Simulation summary

At the vdW-DF-cx level, AgPt (P4/mmm) (remark: doubtful: the cell and its end members may not have kept one structure) shows a mixing energy relative to Pt and Ag in the Fm-3m structure of 60.96 meV atom⁻¹.